First-principles data

monoclinic ZnIn2Ga3 (Cm, no. 8) was studied in DFT-r2SCAN, where its permittivity at 633 nm (ε1) equals -44 and its permittivity at 633 nm (ε2) equals 31.
rhombohedral Sc12MoC7 (R-3, no. 148) was studied in DFT-r2SCAN, where its permittivity at 633 nm (ε1) equals 2.1 and its permittivity at 633 nm (ε2) equals 12.
Within DFT-r2SCAN, tetragonal BaGa2Al2 (I4/mmm, no. 139) is found to have a permittivity at 633 nm (ε1) of 7.8 and a permittivity at 633 nm (ε2) of 32.
tetragonal HfFe2Al5 (I4/mmm, no. 139) was studied in DFT-r2SCAN, where its permittivity at 633 nm (ε1) equals 3.1 and its permittivity at 633 nm (ε2) equals 25.